Crystal  Space group  Theory  Remark  Highest optical phonon frequency at Γ [cm-1]
MoNb7  I4/mmm  r²SCAN  without LO-TO splitting  228